Computed values

Li6TiO5 (I4mm) | r2SCAN | r2SCAN electronic dielectric constant 3.40